Calculated properties

Within LDA on rescaled PBEsol geometries, a kink in the close-packed type-B ledge, whose riser is a triangular microfacet, on the (111) surface of Pt (space group Fm-3m, #225) (unreconstructed, from the vicinal (17 19 9) surface with kinks 12.5 Å apart and terraces 8.0 Å wide) (remark: the same calculation in r2SCAN+rVV10 missed its lab check; not converged with the slab's thickness or the k-mesh) is found to have a kink formation energy of 321 meV, a mean distance between thermal kinks (estimated at 25 °C for independent kinks) of 36000 nm, a mean distance between thermal kinks (estimated at 200 °C for independent kinks) of 360 nm and a mean distance between thermal kinks (estimated at 400 °C for independent kinks) of 35 nm. Within LDA on rescaled PBEsol geometries, a kink in the close-packed type-B ledge, whose riser is a triangular microfacet, on the (111) surface of Ir (space group Fm-3m, #225) (unreconstructed, from the vicinal (17 19 9) surface with kinks 12.2 Å apart and terraces 7.8 Å wide) (remark: the same calculation in r2SCAN+rVV10 missed its lab check; not converged with the slab's thickness or the k-mesh) is found to have a kink formation energy of 370 meV, a mean distance between thermal kinks (estimated at 25 °C for independent kinks) of 250000 nm, a mean distance between thermal kinks (estimated at 200 °C for independent kinks) of 1200 nm and a mean distance between thermal kinks (estimated at 400 °C for independent kinks) of 81 nm.